[LDA] Ga3Au4MgCa2 (space group P-4m2): N(E) within ~0.4 eV of EF = 0.457 states/eV per atom
[HSE06] Mo7Nb (space group R-3m): N(E) within ~0.4 eV of EF = 0.404 states/eV per atom
[optB88-vdW] CaF2-type Al2Pt: N(E) within ~0.4 eV of EF = 0.386 states/eV per atom
[HSE06] Sn3Au3K (space group Pmmn): N(E) within ~0.4 eV of EF = 0.294 states/eV per atom
[BEEF-vdW] W7MoN8 (space group Imm2): N(E) within ~0.4 eV of EF = 0.348 states/eV per atom
[optB88-vdW] Zn3CuSc3Si2 (space group P31m): N(E) within ~0.4 eV of EF = 0.331 states/eV per atom
[LDA] PtNi4Pd4 (space group I4/mmm): N(E) within ~0.4 eV of EF = 1.577 states/eV per atom, spin polarisation of the electronic states near the Fermi level = -43.17 %, max. atomic spin moment ms = 0.742 Bohr magnetons
[optB86b-vdW] AlCo2Si2 (space group P-3m1), Ni_Co, substituted fraction x = 1/18: N(E) within ~0.4 eV of EF = 0.306 states/eV per atom
[MVS] AuLa2Sb4 (space group P-4m2), Sn_Sb (site 2 of 3), doped with 25% tin: N(E) within ~0.4 eV of EF = 0.479 states/eV per atom
[HSE06] Al7Cu2Y2Ca (space group C2/m), neutral v_Al (7-fold site), simulation box of 36 atoms: N(E) within ~0.4 eV of EF = 0.356 states/eV per atom
[r2SCAN] In2Cu3Pd4 (space group C2/m), neutral Cu_In, simulation box of 36 atoms: N(E) within ~0.4 eV of EF = 0.370 states/eV per atom
[SG4] Cu11NiLa (space group P-1): N(E) within ~0.4 eV of EF = 0.381 states/eV per atom
[r2SCAN+rVV10] Cr (space group Pm-3n), Ru substituting for Cr (12-fold site), 1 in 32: N(E) within ~0.4 eV of EF = 0.800 states/eV per atom
[vdW-DF3-opt1] NiRh3Ru4 (space group P-6m2), Fe_Rh (next to 6 Rh and 6 Ru), doped with 16.7% iron: N(E) within ~0.4 eV of EF = 1.237 states/eV per atom
[r2SCAN] SrNi2Ga9 (space group P6/mmm), Cd substituting for Ga (2-fold site), 1 in 18: N(E) within ~0.4 eV of EF = 0.315 states/eV per atom
[PBEsol] Ir4LaSrGe4 (space group P4/mmm), Si_Ge (site 1 of 2), substituted fraction x = 1/16: N(E) within ~0.4 eV of EF = 0.377 states/eV per atom
[HSE06] LaRhSb2 (space group C2/m), Pd substituting for Rh, 1 in 8 (remark: doubtful: the cells may differ in a second way, such as a distortion that only some of them made, so their differences needn't come from the stated change): N(E) within ~0.4 eV of EF = 0.438 states/eV per atom
[r2SCAN+rVV10] NbMo2CrN4 (space group P3m1), O substituting for N (next to 6 Mo), 1 in 16: N(E) within ~0.4 eV of EF = 0.528 states/eV per atom
[PBEsol] Ni5CoFe6 (space group P4/mmm), Pt_Co, substituted fraction x = 1/4: N(E) within ~0.4 eV of EF = 0.946 states/eV per atom, spin polarisation of the electronic states near the Fermi level = -19.87 %, net spin magnetic moment per cell = 78.38 Bohr magnetons, max. atomic spin moment ms = 2.608 Bohr magnetons
[r2SCAN] AlGaFe2 (space group P4/mmm), neutral v_Al, simulation box of 32 atoms: N(E) within ~0.4 eV of EF = 0.832 states/eV per atom, spin polarisation of the electronic states near the Fermi level = -49.30 %, max. atomic spin moment ms = 2.515 Bohr magnetons
[r2SCAN] AlIn3Ag4Sr2 (space group P-4m2): N(E) within ~0.4 eV of EF = 0.474 states/eV per atom
[HSE06] RhWV2 (space group P4/mmm), Ru_Rh, substituted fraction x = 1/8: N(E) within ~0.4 eV of EF = 0.771 states/eV per atom
[r2SCAN+SOC] Zr4NiSn (space group P4/mcc): N(E) within ~0.4 eV of EF = 1.103 states/eV per atom
[HSE06] Nb3Ca2O8 (space group C2/m) (remark: doubtful: a missing or small moment may come from starting with too little spin, or none): N(E) within ~0.4 eV of EF = 0.169 states/eV per atom
[SCAN+rVV10] PtAu2Zn (space group P4mm), Mg substituting for Zn, 1 in 8: N(E) within ~0.4 eV of EF = 0.307 states/eV per atom
[TASK] SnFe2ScO6 (space group R3), neutral Sc_i, simulation box of 40 atoms: N(E) within ~0.4 eV of EF = 0.224 states/eV per atom, spin polarisation of the electronic states near the Fermi level = 5.12 %, net spin magnetic moment per cell = 0.509 Bohr magnetons, max. atomic spin moment ms = 3.828 Bohr magnetons
[r2SCAN] rutile VO2 (space group P42/mnm): N(E) within ~0.4 eV of EF = 0.448 states/eV per atom, spin polarisation of the electronic states near the Fermi level = 99.24 %, max. atomic spin moment ms = 1.108 Bohr magnetons
[revTPSS] TaHfC2 (space group R-3m): N(E) within ~0.4 eV of EF = 0.269 states/eV per atom
[PBEsol] Cu3SrGe2 (space group P63/mmc), neutral Sr_i, simulation box of 36 atoms: N(E) within ~0.4 eV of EF = 0.381 states/eV per atom
[PBEsol] Cu5Pd (space group Cmmm): N(E) within ~0.4 eV of EF = 0.319 states/eV per atom
[PBEsol] La3In3Ga (space group P-1), neutral In-on-Ga antisite, 28-atom cell: N(E) within ~0.4 eV of EF = 0.911 states/eV per atom
[PBEsol] HfTi7N8 (space group C2/m), O substituting for N (site 2 of 4), 6.25% O: N(E) within ~0.4 eV of EF = 0.403 states/eV per atom